Computed values

PBE run on CuGdSi (space group P6_3/mmc, No. 194) finished: density = 7.17 g/cm³, energy above competing phases = -62 meV/atom, cohesive energy = 4.58 eV/atom, states at Fermi level = 0.35 per eV per atom
PBE run on NiFeSi4 (space group R-3m, No. 166), no spin finished: bulk modulus = 168 GPa